Simulation summary

CoPtAl2 in P21
functional: DFT (LDA)
remark: doubtful: it includes the strain energy of another functional's geometry
alloy formation enthalpy from the P213 parent compounds PtAl and CoAl: 36.67 meV/atom

Co3PtAl4 in R3
functional: hybrid DFT (HSE06)
remark: doubtful
alloy formation enthalpy from the P213 parent compounds PtAl and CoAl: -161.2 meV/atom